First-principles data

HSEsol predicts that Mn5FePt2Ni8 in P-1 (-3% biaxial strain in the (001) plane) has a computed bandgap of 0.0 eV.
DFT-HSE06 gives monoclinic ScMgAg2Au3 in C2 a computed bandgap of 0.0 eV.